First-principles data

According to hybrid DFT (HSE06), MgC2 in P42/mnm ((100)-plane biaxial strain: +3%, cell clamped out of plane) has a calculated minimum direct energy gap of 4.178 eV, an energy difference ΔE with respect to the unstrained lattice of 10.98 meV per atom and a mean in-plane normal stress in the tension-positive convention of 4.400 GPa. According to HSE12, Hg3SbI3 in Pm has a calculated minimum direct energy gap of 1.207 eV and a hole eff. mass (directional harmonic avg.) of 0.157 m_0. According to HSE06+D3, HgN3 in P21/c has a calculated minimum direct energy gap of 3.624 eV. According to DFT (r2SCAN), La7YO12 in Pm (ε_biax = +1.6% in the (001) plane) has a calculated minimum direct energy gap of 3.220 eV.